Ag4CuAu3As4 [I-42m] | HSE | calculated E_g 0.00 eV
WAgNi4 [F-43m] | EAM (force field) | volume per atom 12.9 A^3/atom
MgFeO4 [Pnc2] | r²SCAN | net magnetic moment μ 0.33 μB per atom
TaAlSi [P3_212] | HSE | density of states within about 0.2 eV of the Fermi energy 0.328 states/eV per atom
Mg2Zn2S3Se [P3m1] | GGA-PBEsol | wavenumber of the lowest-lying optical phonon at the Brillouin zone centre (negative if imaginary) 39.84 cm-1
Ti2NbSi2 [P4/mbm], uniaxial [110] strain of +1.5% | r²SCAN | density of states within about 0.2 eV of the Fermi energy 0.445 states/eV per atom | E_strained − E_unstrained 2.973 meV atom⁻¹ | stress along the uniaxial loading direction (positive for tension) 4.097 GPa
SrV2PdO8 [P-3] | r2SCAN+D3(BJ)-ATM (remark: without LO-TO splitting) | maximum zone-center phonon frequency (no LO-TO splitting) 958 cm-1
InGa2NPAs [P1] | GGA-PBEsol | Vickers hardness (empirical model) 6.841 GPa | speed of sound (longitudinal, polycrystalline) 5.211 km/s | transverse elastic wave velocity in the polycrystal 2.881 km/s | Debye temperature from elastic wave velocities 358.3 K